r2SCAN gives Ge₂Pt₅ [#15] a modulus of rigidity of 55 GPa and a Young's modulus E of 150 GPa. r2SCAN gives CSiV₂ [#194] an elongation ratio of the Wulff shape of 1.38, a flatness of the minimum-surface-energy crystal shape of 1, a proportion of the equilibrium particle surface occupied by the dominant facet type of 46 %, a weighted surface energy of the Wulff shape of 2.34 J/m^2, a formation energy of a 5 nm nanoparticle of -0.377 eV per atom and a sphericity of the Wulff shape of 0.94. r2SCAN predicts that K₃NaO₈W₂ [#15] has a heat of formation of -2.37 eV per atom. r2SCAN predicts that AlFe₃Si₂ [#123] has a DFT-r2SCAN adsorption energy of atomic hydrogen of -0.765 eV, an E_ads of CO (r2SCAN) of -2.42 eV and a r2SCAN adsorption energy of H relative to that of CO of 1.66 eV. PBEsol predicts that alpha-diplatinum silicide has a bulk elastic modulus of 231 GPa. r2SCAN predicts that the (111) surface of YPd2Si [Pnma] has an E_vac − EF of 3.74 eV. B3LYP gives BiLuO₄ [#125] a net magnetic moment μ of 0.00 μB/atom. r2SCAN gives Ni₂₇Si₂₆V [#221] a maximum magnetic moment on an individual atom of 2.04 μ_B, a magnetization of 0.00 T, an absolute DOS spin polarization at EF of 0.00 % and a ferromagnetic stabilization energy relative to the lowest competing magnetic order of -81 meV per magnetic atom. r2SCAN predicts that Ba₂Si₃O₈ (dibarium trisilicate) [#4] has a net magnetic moment μ of 0.00 μB/atom. r2SCAN gives a dilute In solute in Mn3FeSi4 [R3] an In solution enthalpy of 2.05 eV, a solution energy of In at the solubility limit of 2.05 eV and a lattice volume change per dissolved indium atom of 11.9 Å3. r2SCANh gives B₁₆CdCo₇O₃₂ [#5] (remark: the magnetic order is undecided) a net magnetic moment μ of 0.05 μB/atom. r2SCAN gives AlCuP₂S₆ [#14] a bulk elastic modulus of 29 GPa. r2SCAN gives the (0001) surface of NbSe7F48 [R-3] (remark: may be polar) an E_surf of 0.02 J/m^2. HSE06 gives Ag2MgGeSe2S2 [C2] a calculated minimum direct energy gap of 1.58 eV and a bandgap calculated with spin–orbit coupling (SOC) of 1.55 eV. G₀W₀@r2SCAN predicts that In2(CN2)3 [R-3c] (gap: G0W0) has a calculated minimum direct G0W0 band gap without excitonic effects of 4.26 eV. r2SCAN predicts that hexagonal ReB2 [P63/mmc] has a ρ of 12.68 g/cm3, a decomposition energy (negative if stable) of -92 meV atom⁻¹, a cohesive energy of 7.10 eV per atom and a DOS at the Fermi level of 0.20 per eV per atom. As measured, ReB2 (P63/mmc) has a density of 12.68 g/cm³ (hexagonal, theoretical density). r2SCAN predicts that the (101̄0) face of AlNi₂ [#164] (spin-unpolarized) has an E_surf of 2.25 J/m^2. PET-MAD, on structures that it relaxed and DFT didn't predicts that the (110) face of Al₄Fe₃Mn [#139] (remark: on the MnFeAl2 side of (110), C next to Al and Mn, H to Fe and Mn) has a MLIP energy of adjacent coadsorbed CH₄ fragments (MLIP-relaxed structures) of -0.30 eV. r2SCAN predicts that InNb₄Ti [#8] has an atomic volume of 18.4 Å³/atom. r2SCAN predicts that the (211) surface of Er3InN [Pm-3m] has an E_surf of 1.53 J/m^2. r2SCAN predicts that a dilute Pt solute in CoGa2 [P4/mmm] has a Pt solution enthalpy of -0.69 eV, a solution energy of Pt at the solubility limit of 0.73 eV and a lattice volume change per dissolved platinum atom of 2.5 Å3. r2SCAN gives HfTa₂ [#194] a heat of formation of 0.06 eV per atom. r2SCANh gives Ba₈CaO₄₈Sr₇Ti₁₆ [#139] an atomic volume of 12.2 Å³/atom. r2SCAN predicts that CsZnF4 [C2/c] has a ρ of 4.64 g/cm3, a decomposition energy (negative if stable) of 17 meV atom⁻¹ and a cohesive energy of 3.31 eV per atom.